Computed values

compound  space group  system  method  remark  result
Al6As4S3  Cmc2_1  -  r2SCAN+rVV10  -  shear modulus 31 GPa; modulus of elasticity 78 GPa
LiHf2ZrRu2Ir3Al2Si  P3m1  (10-13) surface  r²SCAN  may be polar  γ_surf 2.28 J/m2
AlThF7  P2_12_12_1  -  r²SCAN  -  cell volume per atom 13.8 Å3/atom
Mn2Ga3(121) surface  P4/m  -  r²SCAN  on (121), next to Mn  activation barrier Ea for H2O(ads) dissociation calculated with the r2SCAN functional 1.05 eV; H2O dissociation barrier starting from the gas-phase molecule at the r2SCAN level 0.61 eV; r2SCAN TS energy for H2O dissociation relative to the gas-phase molecule and clean surface 0.61 eV
TlRhS2  R-3m  -  r2SCAN+rVV10  -  shear modulus 30 GPa; modulus of elasticity 79 GPa
Sr3BN3  P4/mmm  -  r²SCAN  -  ρ_calc 4.27 g/cm³; E_compound − E_competing phases -38 meV/atom; cohesive energy (E_coh) 4.82 eV/atom
HgGe10  P6/mmm  -  r2SCAN+rVV10  -  cell volume per atom 23.5 Å3/atom
FeCoAl2(211) surface  I4/mmm  -  r²SCAN  -  γ_surf 2.54 J/m2
CsK6Lu7Hf5O24  P1  -  r²SCAN  -  formation energy per atom -3.27 eV/atom
Ta3B4As2  Immm  -  r²SCAN  -  magnetization M 0.00 Bohr magnetons per atom
Ca14Ti13H4O38  Pm  -  r2SCAN+U  -  shear modulus 84 GPa; modulus of elasticity 212 GPa
Zr4TiC5  R-3m  -  GGA-PBEsol  -  cell volume per atom 12.2 Å3/atom
D019 Co3Pt(10-10) surface  -  -  r²SCAN  -  γ_surf 2.09 J/m2
MgV10Cu7(001) surface  C2/m  -  RPBE  -  energy of hydrogen adsorption with the revised Perdew–Burke–Ernzerhof (RPBE) functional -0.12 eV; adsorption energy of OH calculated with the RPBE functional -0.86 eV; ΔE(*H) − ΔE(*OH) (GGA-RPBE) 0.74 eV
Hf3Pb2C2  P-6m2  -  r²SCAN  -  magnetization M 0.00 Bohr magnetons per atom
Pr2ThS5  Pnma  -  HSE06  4f levels left out  calculated band gap Eg 2.19 eV